Calculated properties

Calculations on thermal ALD of Ni2Si on Ni-terminated δ-Ni2Si(100) (axes b < a < c) from NiCp(NO), then SiH3Cl (doses: 10 Pa for 2 s then 100 Pa for 10 s, with 5 s purges) with a mean-field microkinetic model on optB88-vdW//rev-vdW-DF2 (worse than guessing on published processes) (remark: this model missed its lab check; the precursor already loosens a ligand as it lands; the model has no sink for the precursor's carbon, so any that stays limits growth; some by-products' volatility is assumed; saturation is unsure, as dense layers rebuild the surface; no growth of Ni2Si, with solid SiO2 favoured; that may be false, as this functional puts deposition too far uphill) yield a net Ni gain per ALD cycle at a substrate temperature of 200 °C of 0.00 atoms/nm² and a net Si gain per ALD cycle at a substrate temperature of 200 °C of 0.00 atoms/nm². With a mean-field microkinetic model on optB88-vdW//rev-vdW-DF2 (worse than guessing on published processes), we obtain for thermal ALD of NiSi on Ni/Si-terminated NiSi(111) from Ni(Me-amd)2, then SiHCl3, then H2 (doses: 10 Pa for 2 s then 100 Pa for 10 s then 100 Pa for 10 s, with 5 s purges, Me-amd: N,N'-dimethylacetamidinate) (remark: this model missed its lab check; growth from the precursor alone may be false; the precursor already loosens a ligand as it lands; the model has no sink for the precursor's carbon, so any that stays limits growth; unlimited, CVD-like growth from an endless supply of gas, off the film's composition, with solid C favoured; the precursor alone deposits more if its residues can form a compound) a net Ni gain per ALD cycle at a substrate temperature of 400 °C of 2100 atoms/nm² and a net Si gain per ALD cycle at a substrate temperature of 400 °C of 0.00 atoms/nm². With a mean-field microkinetic model on r²SCAN+rVV10//rev-vdW-DF2 (worse than guessing on published processes), we obtain for thermal ALD of NiSi2 on Si-terminated NiSi2(111) from Ni(tmeda)Cl2, then SiH2Cl2 (doses: 10 Pa for 2 s then 100 Pa for 10 s, with 5 s purges, tmeda: tetramethylethylenediamine) (remark: this model missed its lab check; growth from the precursor alone may be false; the model has no sink for the precursor's carbon, so any that stays limits growth; some by-products' volatility is assumed; the precursor may be bound too weakly, as this method favours another spin; saturation is unsure, as dense layers rebuild the surface; no growth of NiSi2; that may be false, as this functional puts deposition too far uphill) a net Ni gain per ALD cycle at a substrate temperature of 100 °C of 0.00 atoms/nm², a net Si gain per ALD cycle at a substrate temperature of 100 °C of 0.00 atoms/nm², a net Ni gain per ALD cycle at a substrate temperature of 200 °C of 0.00 atoms/nm² and a net Si gain per ALD cycle at a substrate temperature of 200 °C of 0.00 atoms/nm².